Calculated properties

Compound & Space group & Case & Theory & Remark & Result \\
\hline
Cu2AsBr & P3m1 & - & PET-OMAD-S (machine-learned potential) & doubtful: it includes the strain energy of another functional's geometry & heat of formation 0.0 eV atom⁻¹ \\
ZrTiSi4 & F222 & biaxial ε∥ = +1.6%, (001) plane & LDA & doubtful & strain energy per atom 7.704 meV atom⁻¹ \\
SrCaNb2O6 & I-42m & - & PBEsol & - & volume 13 Å3/atom \\
SnSi3O8 & C2 & - & rigid-ion Morse (force field) & - & GH 21.66 GPa; isotropic Young's modulus in the Voigt–Reuss–Hill (VRH) scheme 37.65 GPa \\
MgZn5O6 & Cm & +1.2% uniaxial strain parallel to [100] & PBE & - & unit-cell edge length a 17.24 Å; b-axis lattice constant 3.272 Å; c-axis length 5.254 Å; density 5.012 g/cc; average nearest-neighbour interatomic distance 1.997 Å; minimum distance from Mg to its nearest neighbors 1.982 Å \\
InGa3Se2S2 & P3m1 & biaxial ε∥ = -1.5%, (0001) plane & PBE+D3(BJ) & - & strain perpendicular to the (0001) plane 0.841 % \\
calcite CaCO3 & - & under +2.25% shear between [1-100] and [0001] & r²SCAN & - & average nearest-neighbour interatomic distance 1.503 Å; minimum distance from O to its nearest neighbors 1.291 Å; longest O bond length in the first coordination shell 1.291 Å \\
AgCuAs2S2 & Pmn21 & - & PBE+D3(BJ) & - & N(E) within ~0.4 eV of EF 0.090 states/eV per atom \\
WMo3S8 & - & two-dimensional crystal, uniaxial strain of +3% parallel to the shortest primitive vector & GFN1-xTB (tight binding) & - & me* 0.50 mₑ \\
SrBrI & - & two-dimensional crystal & PBE+D3(BJ) & - & me* 0.67 mₑ \\
Sc2GaAlO6 & R3 & - & MS2 & - & me* 2.43 mₑ \\
TaS2 & R-3m & - & PBE+D3(BJ) & - & N(E) within ~0.2 eV of EF 0.478 states/eV per atom \\
HfZrO4 & I-4m2 & - & LDA & doubtful & density 6.727 g/cc \\
KBiCrO3 & Imm2 & - & PBE & - & magnetization M 0.5 μB/atom \\
NaCuO & P4/mmm & - & PBE & - & B0 58 GPa \\
CdHg3S3Te & P3m1 & - & PBEsol & - & B0 53 GPa \\